SiC (space group P63mc), interstitial Al at the Si core of the basal 30° Shockley partial, 4H polytype, Burgers vector 1/3⟨1-100⟩, line along ⟨11-20⟩, glide plane (0001), core structure: glide set, with its core atoms paired along the line, one defect per 12.3 Å of line by r2SCAN -> nearest-neighbour distance of Al in the bulk, charge state +3 1.89 Å, Lowdin charge of Al, bulk defect in charge state +3 0.89 e